DFT results

Crystal & Symmetry & Theory & Result \\
\hline
NiZr$_3$S$_6$ & P$\bar{3}$1c & r2SCAN meta-GGA & maximum spin moment within an atomic sphere 0.86 μ_B \\
Ag₂CeO₂Te₂U & P4mm & HSE06 hybrid DFT & calculated E$_g$ 0.88 eV \\
MgZrAu & P$\bar{6}$2m & r2SCAN meta-GGA & hyperbolic bandwidth 0.00 eV; average interband contribution to Im(ε) in the 800–2500 nm range 37 \\
ThCr2Si2-type KNi$_2$Se$_2$ & I4/mmm & r2SCAN meta-GGA & ε$_1$ at 633 nm 3.7; optical dielectric constant (imaginary part, 633 nm) 5.3 \\
PbNpO$_2$(TeO$_3$)$_2$ & C2/m & r²SCAN+rVV10 & in-plane electron effective mass 2.8 mₑ; density-of-states mass of conduction electrons 6.3 mₑ; effective density of states in the conduction band at room temperature 4e+20 cm⁻³; separation between the lowest conduction band and the next one of the same spin 0.08 eV; m*$_{DOS}$,h 29 mₑ; effective density of states at the valence band edge at room temperature 4e+21 cm⁻³ \\
Zr$_5$RuCu$_4$ & P4/mmm & r2SCAN meta-GGA & ε$_1$ at 633 nm -1.8; optical dielectric constant (imaginary part, 633 nm) 17 \\
MnTa$_2$Se$_2$S$_4$ & Cc & r²SCAN+rVV10 & Mn–Se nearest-neighbor distance 2.44 Å; Ta–S nearest-neighbor distance 2.47 Å \\
Rb$_2$KNpF$_6$ & P2$_1$/c & r²SCAN shifted to the HSE06 gap & calculated absorption onset relative to the band gap 2.01 eV; optical absorption edge at 10 μm⁻¹ (direct transitions only) 4.83 eV; absorption coefficient at 589 nm from direct transitions 0.00 per μm; theoretical maximum power conversion efficiency of a 0.5 μm thick solar cell from direct absorption 1.0 % \\
MgNiRh$_4$Ga$_2$ & P4/mmm & r2SCAN meta-GGA & small-sphere absorption in water over the 400–700 nm range 15 μm²/μm³; small-sphere absorption in water over the 700–1350 nm range 4.1 μm²/μm³ \\
CsMgNiCl6 & C2 & r²SCAN+U+rVV10 shifted to the HSE06 gap & RI (long-wavelength limit) 1.96; high-frequency dielectric constant 3.84; refractive index at a wavelength of 589 nm 1.25; double refraction at long wavelengths 0.452; birefringence Δn at 589 nm 0.639; optical absorption edge at 1 μm⁻¹ (direct transitions only) 1.51 eV \\
Na$_4$Cd$_3$(CO$_3$)$_4$(OH)$_2$ & P2$_1$/c & r²SCAN+rVV10 & average net Bader charge per Na atom 0.89 e; average net Bader charge per Cd atom 1.39 e; average net Bader charge per H atom 0.61 e; average net Bader charge per C atom 2.34 e; average net Bader charge per O atom -1.31 e \\
KSF$_5$ & Cc & r²SCAN shifted to the HSE06 gap & refractive index at 589 nm at 32° to the c axis 1.40; n$_b$(589 nm) 1.54; RI at 589 nm (vibration direction 48° from a) 1.54 \\